| Crystal | Case | Method | Remark | Result |
|---|---|---|---|---|
| clean Cu(111) surface | HCOOH adsorbed, 0.88 nm² supercell | transition-state theory on r²SCAN+rVV10 | - | Arrhenius activation energy Ea,des for desorption of the intact molecule, T = 250 °C 0.52 eV; log₁₀ of the Arrhenius prefactor for desorption of the intact molecule, in s⁻¹, at 250 °C 16.0; log10 of the first-order rate constant for molecular desorption in s⁻¹ at 150 °C 9.8; log10 of the first-order rate constant for molecular desorption in s⁻¹ at 250 °C 11.0; log10 of the first-order rate constant for molecular desorption in s⁻¹ at 350 °C 11.8; log10 of the first-order rate constant for molecular desorption in s⁻¹ at 450 °C 12.3 |
| the aqueous cleavage of the Ge-Si bond of Ge(OSiH3)(SiH3)2-SiH3 (a cluster model of SiGe under its native oxide) by water | 3 further explicit waters, in pure water, direct path with no adduct | ωB97M-V/C-PCM//B3LYP-D4 | this method missed its lab check; the change with temperature is unreliable; ωB97M-V's barriers for Ge and SiGe are far above those from measured etch rates | decadic logarithm of the Eyring–Polanyi rate per bond in s⁻¹ at 80 °C in neat water -13.9; decadic logarithm of the Eyring–Polanyi rate per bond in s⁻¹ at 160 °C in neat water -10.4 |